the aqueous cleavage of the Hf-O bond of Hf(OH)3-OHf(OH)3 (a cluster model of HfO2) by OH⁻, 4 further explicit waters, etchant at 1 mol/L, hydrolysis
functional: LC-ωPBE-D3(BJ)/SMD//B3LYP-D4
remark: this method missed its lab check; the metal has fewer neighbors than in many solids, so may react far more easily than its film; the metal may hold too few waters; ωB97M-V's barriers on metals are below measured ones; forms with a further bridge, which can be much lower, were left out
log₁₀(k_TST/s⁻¹) per bond (25 °C, [etchant] = 1 M): 2.5

MgZnO2 [Pmc21], Al on Zn's site, an ordered alloy
functional: DD-RSH-CAM
minimum Al–O interatomic distance in charge state +1: 1.78 Å
off-center displacement of Al (charge state +1): 0.01 Å

gaseous RhCp(CO), name: carbonyl(cyclopentadienyl)rhodium
functional: G0W0@ωB97X-D3(BJ)//ωB97X-D3(BJ)
remark: not checked against measurements; a ground state's spin is unsure
binding energy of occupied level 13 counted down from the HOMO, degenerate levels counted once: 18.3 eV
binding energy of occupied level 14 counted down from the HOMO, degenerate levels counted once: 22.8 eV
binding energy of occupied level 15 counted down from the HOMO, degenerate levels counted once: 27.1 eV
binding energy of occupied level 16 counted down from the HOMO, degenerate levels counted once: 33.8 eV

reaction of adsorbed MoI with adsorbed H to give adsorbed Mo and adsorbed HI on the Si-terminated (110) surface of Mo5Si3
functional: RPBE//rev-vdW-DF2
remark: the path's real top is probably higher; only an estimate, as no saddle converged; the top lies below the separated reactants or products
energy barrier measured from the isolated adsorbed reactants: 2.44 eV

amorphous multicomponent oxide with In, Ga and Zn cations in a mole ratio of 1:4:1, In atom (bonded to 6 O at 2.14 to 2.44 Å), defect-free, quenched sample 3
functional: r2SCAN
remark: such values missed their lab check, which had only other elements; a learned potential made the glass
C_Q(¹¹⁵In): 158 MHz
EFG asymmetry parameter η: 0.52

β-Ga2O3 [C2/m, monoclinic], (C_O–Ca_Ga) defect complex, charge 0, spin 1/2, on the O site with 3 Ga at a mean 1.91 Å and the Ga site with 6 O at a mean 2.00 Å, about C1 symmetry, nucleus: Ga with 3 O at 1.84 to 1.87 Å and 1 C at 1.95 Å, 1.95 Å from the atom with the most spin
functional: PBEsol on HSE06 geometries
remark: the isotropic part lacks core polarization
isotropic hyperfine parameter a(⁶⁹Ga): -79.8 MHz
anisotropic part (A∥ − a_iso)/2 of the ⁶⁹Ga hyperfine interaction: 8.49 MHz

a shorted capacitor of polar (Pca21) ZrO2 (001) between N-ended ZrN(111) electrodes, 8 cation planes thick, rock-salt ZrN strained to fit the film, single domain, polarization counted from cubic fluorite, planes counted from the interface that the polarization points away from
functional: r2SCAN+rVV10
remark: not checked against measurements; the electrode is strained by up to 6.2%; an electrode reconstructed; an interface reacted
N(EF) in cation plane 1: 0.00023 per eV per cation
N(EF) in cation plane 2: 1.5e-05 per eV per cation
N(EF) in cation plane 3: 1.2e-06 per eV per cation
N(EF) in cation plane 4: 2.7e-07 per eV per cation
N(EF) in cation plane 5: 2.9e-06 per eV per cation
N(EF) in cation plane 6: 3.4e-05 per eV per cation

clean (111) surface of Cu2O, B atom (in B2H6; bonded to 3 H, and to O of the surface) of reacted B2H6 (rearranged), coverage 0.81 per nm²
functional: r2SCAN on r2SCAN+rVV10 geometries
remark: another termination may be more stable; the surface is metastable, as it has a lower form; includes a rearrangement of the slab; other products may be lower; less sure, as electrons probably drifted into a level that the hole pulls down
final-state Bader charge of B, including the core-hole charge: 0.45 e
Bader electron gain ΔN of the adsorbate in response to core ionization (overestimates the transferred charge): 0.54

monoclinic HfO2, Fe_i, net spin 3 μB at charge +3 and 4 μB at charge +2
functional: r2SCAN
remark: the spin is unsure; a lower electronic state was found; such values missed their lab check
E_rel (q = +3, from the q = +2 geometry): 1.17 eV
Huang–Rhys factor for lattice relaxation after the charge-state change +2 → +3, evaluated in charge state +3: 23
effective vibrational energy ħΩ of the charge +3 state along the +3/+2 configuration coordinate: 45 meV
E_rel (q = +2, from the q = +3 geometry): 1.25 eV
Huang–Rhys factor for lattice relaxation after the charge-state change +3 → +2, evaluated in charge state +2: 27
effective vibrational energy ħΩ of the charge +2 state along the +3/+2 configuration coordinate: 41 meV

Rh(acac)(cod) adsorbed on Rh(111) precovered with 7.6 O per nm², 1.57 nm² cell, acac: acetylacetonate, cod: 1,5-cyclooctadiene
functional: rev-vdW-DF2
remark: this method missed its lab check on clean surfaces; the layer rearranges into a higher form than its reference, and a lower one may exist; the layer has a lower arrangement that the search missed; the search may have missed a lower arrangement of the layer
adsorption energy E_ads (negative = bound): -1.67 eV
shift in adsorption energy vs. the clean surface (positive if weaker): 1.01 eV

rhombohedral LaAlO3, He hopping between interstitial positions, path: the lowest for long-range travel, charge 0
functional: r2SCAN
remark: rough, as the host's stress is far from linear; depends on the cell's size; not checked against measurements
activation volume for migration (positive when the barrier increases with pressure): 2.1 Å^3
dE_m/dε for in-plane biaxial strain, (001) plane (ε > 0 in tension): -145 meV/%
lowest (signed) strain coefficient of the migration energy among orientations, under uniaxial tension along [100]: -184 meV/%
max. dE_m/dε over orientations (uniaxial stress ∥ [100], tensile ε > 0): 43 meV/%

zinc-blende InAs [F-43m], W on In's site, charge +1, 2 unpaired electrons
functional: r2SCAN
remark: the host's gap nearly or wholly closes in this functional
W–As stretching force constant for the 4 nearest As neighbors: 8.6 eV/Å²

amorphous In-Ga-Zn oxide (In:Ga:Zn = 5:1:6), O atom (bonded to 3 In; to 4 In without the defect; 2.95 Å from the defect) at interstitial H (charge -1; as H on metal; nearest metals In at 1.8 Å, In at 1.9 Å, In at 2.8 Å, Ga at 3.1 Å and In at 3.5 Å)
functional: r2SCAN
remark: such values missed their lab check; a learned potential made the glass; usually not the lowest form at this charge; includes a lasting rearrangement of the glass
electric quadrupole coupling constant C_Q of the O-17 nucleus: 4.13 MHz
EFG asymmetry parameter η: 0.43

amorphous Al2O3 with a surface OH density of 7.2 nm⁻², intact adsorbed Ta(NtBu)(NEt2)3, coverage 0.45 per nm²
functional: r2SCAN on r2SCAN+rVV10 geometries
remark: one small patch, and a learned potential made the glass; the surface is metastable, as it has a lower form; at best metastable, as a reacted form is lower
E_vac(with adsorbate) − E_vac(without adsorbate): -0.01 eV

gas-phase dissociative ionization e⁻ + ZrCl3(hmds) → ZrCl2(hmds) + Cl⁺ + 2 e⁻, hmds: bis(trimethylsilyl)amido
functional: B2GP-PLYP-D3(BJ)//ωB97X-D3(BJ)
remark: not checked against measurements
thermochemical reaction threshold ΔE(0 K): 17.95 eV

SiH2(NEt2)2 adsorbed on bare wurtzite ZnO(10-10), coverage 0.54 per nm², intact
functional: r2SCAN+rVV10
remark: not checked against measurements; partly dissociated, with a bond stretched by over 18%
adsorption energy (negative if bound): -3.05 eV